Computed values

## zircon-type HfSiO4, V_O-H_i pair, charge -1, C1 symmetry, local vibrational mode: the 2nd highest of 2
PBEsol at r2SCAN's lattice results
remark: may lie within the host's longitudinal optical band
ω_harm: 1117 cm^-1

## the gas-phase dissociative ionization e⁻ + Al(O2CH)2 → Al(O2CH)⁺ + O2CH + 2 e⁻
B2GP-PLYP-D3(BJ)//ωB97X-D3(BJ) results
remark: not checked against measurements
thermochemical threshold at 0 K: 12.23 eV

## amorphous gallium zinc oxide (Ga:Zn = 1:1 in atomic ratio) with interstitial hydrogen
r²SCAN results
remark: a learned potential made the glass; not checked against measurements; in r2SCAN it would probably ionise first at some sites
site-to-site standard deviation of the lowest H hopping barrier, metal-to-metal hops, q = -1: 0.41 eV

## zinc-blende GeSi [F-43m], Ni_Si defect
r²SCAN results
unpaired-spin count for q = -1: 1
Ni local moment for q = -1 (PAW sphere): 0.49 μ_B

## α-quartz SiO2(10-10) with 7.6 vicinal silanols per nm², reaction O-H* + HfCl4 → O-HfCl3* + HCl (first ligand exchange), 1.31 nm² cell
RPBE//r2SCAN+rVV10 results
remark: r2SCAN+rVV10 missed its lab check on barriers; a lower path may exist
barrier height referenced to the adsorbed state: 0.71 eV
ΔETS with reactants at infinite separation as reference: 0.96 eV
backward barrier from the adsorbed products: 0.18 eV
energetic span of the reaction path, desorption included (largest rise from any state to a later one): 0.96 eV

## bare Mo(110), reaction Hf(NMe2)4 → C8H23HfN4* + H* (by C-H scission; Hf(NMe2)4 = tetrakis(dimethylamido)hafnium) at a full inhibitor layer of pyridine (bound by pyridine → C5H4N* + ½ H2; 4.6 per nm²), 1.54 nm² cell, gas at 10 Pa
transition-state theory on rev-vdW-DF2//r2SCAN+rVV10 results
remark: not checked against measurements; with estimated vibrations
Arrhenius activation energy at 250 °C, relative to the adsorbed state: 2.01 eV
common logarithm of the forward reaction rate coefficient (per second, from the adsorbed state) at 250 °C: -10.2
log10 of the reaction probability per impingement at T = 250 °C: -24.7

## amorphous Si36O75H6 cell representing SiO2 with one OH per six silicon atoms, one CH4 molecule, at one cell's bottleneck, in a ring of 10 Si and 10 O atoms, centred 0.72 Å from the nearest atom of the undisturbed glass, closest contact H to H 1.77 Å
r2SCAN on r2SCAN+rVV10 geometries results
remark: not checked against measurements; the glass is a bond-switching model
overall permeation barrier along the optimal minimum-energy path (MEP) through the glass, referenced to the isolated gas species: 2.40 eV
activation energy for diffusion, from the most stable site to the top of the easiest path through the glass: 2.48 eV

## pristine (0001) facet of Ru, ordered monolayer of the thiol C11H22S (R-SH → RS* + ½ H2, R = undec-10-enyl)
r2SCAN+rVV10 on rev-vdW-DF2 geometries results
remark: this kind of calculation missed its lab check
energetically most favorable coverage on a per-molecule basis (out of 3.97, 4.54 and 5.29): 3.97 molecules/nm²